Computed values

* NiU₂Sb₄ (space group P4̄m2, tetragonal): r²SCAN formation energy from the elements -0.60 eV atom⁻¹
* Cu₄PdGd (110) surface (space group F4̄3m, cubic): r²SCAN work function Φ 3.88 eV
* Cd2Sn2Sb3As (space group C2): HSE06 computed min. direct gap 0.16 eV, computed band gap with SOC 0.00 eV
* Hf4ZrN5 (space group I4/m), (001) surface: the study of adsorption in HSE06 (starting from r²SCAN's structures) adsorption energy E_ads of H at the HSE06 level -0.61 eV
* L12 InLa₃: r²SCAN lowest energy change on exchanging the positions of two dissimilar atoms 1.15 eV
* α-diniobium carbide (301) surface (space group Pnma, orthorhombic): r²SCAN specific surface energy 2.86 J/m2
* AuSiP (space group R3m, rhombohedral): r²SCAN+rVV10 computed bandgap energy 1.05 eV
* Pt₄Ni₇ (12̄0) surface (space group P1̄, triclinic): r²SCAN work function Φ 5.05 eV
* Er2Rh3Ge (space group R-3m): r²SCAN volume per atom 17.3 Å³ per atom
* Al₂V₄CN (space group P3̄m1, trigonal): r²SCAN total magnetic moment per atom 0.00 μB per atom
* Cd₂Sb₃Br (110) surface (space group C2/c, monoclinic): band alignment in G0W0 (on r²SCAN's bands) ionization energy (G0W0) 5.56 eV, EA (G0W0, most stable surface) 4.12 eV
* barium magnesium carbonate (BaMg(CO₃)₂) (space group R3̄c, rhombohedral): HSE06 computed min. direct gap 6.28 eV
* CeCo9Si4 (space group I4/mcm): r²SCAN elastic shear modulus 68 GPa, E 184 GPa
* ZrGeTe₃ (space group C2/m, monoclinic): r²SCAN+rVV10 ρ 5.85 g/cc, signed distance to the hull of all other phases (positive above) 106 meV atom⁻¹, cohesive energy (E_coh) 4.08 eV atom⁻¹, N(EF) 0.44 per eV per atom
* SnBeCu₂S₄ (space group I4̄, tetragonal): HSE06 computed bandgap energy 1.87 eV
* C15 HfFe2 (space group Fd-3m), (311) surface: r²SCAN (remark: on (311), with the saddle 0.59 eV below the gas) r2SCAN NH₃(g) dissociative chemisorption barrier 0.00 eV
* Pt₅ZrSi (space group P4/mmm, tetragonal): r²SCAN formation energy from the elements -1.01 eV atom⁻¹
* ordered Ta₀.₅Nb₀.₅VNi (001) surface (space group Amm2, orthorhombic), non-spin-polarized: r²SCAN specific surface energy 2.81 J/m2
* BeCu₄Er (022̄1) surface (space group R3m, rhombohedral): r²SCAN specific surface energy 1.74 J/m2
* dicobalt germanide (Co₂Ge) (space group Pnma, orthorhombic), (210)-oriented surface: r²SCAN work function Φ 4.72 eV
* Ba2ZnO3 (space group C2/c): r²SCAN+rVV10 computed bandgap energy 3.44 eV
* Al₃Fe₃Mn₂ (010) surface (space group Cm, monoclinic): r²SCAN specific surface energy 1.88 J/m2
* yttrium orthoaluminate (YAlO₃) (space group P6₃cm, hexagonal): r²SCAN total magnetic moment per atom 0.00 μB per atom
* RaTiO3 (space group R3m): r²SCAN+rVV10 total magnetic moment per atom 0.00 μB per atom
* In₆TeO₁₂ (0001) surface (space group R3̄, rhombohedral): r²SCAN specific surface energy 0.84 J/m2
* Ga₂CaTe₄ (space group I422, tetragonal): the study of doping limits (r²SCAN+rVV10, against HSE06's band edges) VBM-referenced Fermi energy at the hole-doping limit 0.21 eV, n-type dopability limit below the conduction-band minimum (CBM) -0.249 eV
* Gd8Al7MoO24 (space group P-1), (010) surface: r²SCAN (remark: may be polar) specific surface energy 1.72 J/m2
* TaSnO₃ (space group C2, monoclinic), Alᵢ: the study of a defect (r²SCAN, against HSE06's band edges) E_form (mid-gap Fermi level, growth conditions favoring the defect) -0.50 eV, formation energy of the interstitial with the Fermi level at midgap, referenced to the pure element -4.35 eV
* Cu₃IO₄ (space group Fm3̄m, cubic): r²SCAN bulk modulus B0 151 GPa
* KAsSe2 (space group Cc): DD-RSH-CAM with spin-orbit coupling computed smallest vertical gap relative to the band gap Eg, both from DD-RSH-CAM 0.12 eV
* scandium monobromide (ScBr) (space group R3̄m, rhombohedral): r²SCAN+rVV10 flatness of the crystal's equilibrium form 3.63, largest {hkl} Wulff area fraction 65 %, average surface energy of the equilibrium crystal shape 0.27 J/m2, equilibrium crystal shape (ECS) sphericity Ψ 0.69
* ordered Mg₀.₅Zn₀.₅S (space group P4̄m2, tetragonal): HSE06 computed min. direct gap 3.81 eV